Simulation summary

formula	space group	case	theory	average DOS within approximately ±0.2 eV of the Fermi level [states/eV per atom]
α-zirconium monosilicide	Pnma, orthorhombic	under biaxial strain of -0.75% in the (010) plane	optB88-vdW	0.262